Calculated properties

revPBE predicts that Ni3Pd in P4/mmm (-1.2% uniaxial strain along [110]) has a density of states within about 0.2 eV of the Fermi level of 1.735 states/eV per atom, a spin polarisation near the Fermi level of -79.51 % and a largest spin moment on one atom of 0.754 μB.
GGA-PBEsol predicts that Si3C in R3m (at 15 GPa) has a density of states within about 0.2 eV of the Fermi level of 0.252 states/eV per atom and a mean Fermi velocity of 9.591 10⁵ m/s.